DFT-r2SCAN predicts that AgAu2Zn5 (I4/mmm) has an absorption of a small sphere in water (400 to 700 nm) of 13 μm²/μm³ and an absorption of a small sphere in water (700 to 1350 nm) of 2.2 μm²/μm³. DFT-r2SCAN predicts that Fe4RuIr3 (I4/mmm) has a states at the Fermi level per eV per atom of its element (Fe 3d) of 0.19, a states at the Fermi level per eV per atom of its element (Ru 4d) of 0.51 and a states at the Fermi level per eV per atom of its element (Ir 5d) of 0.31.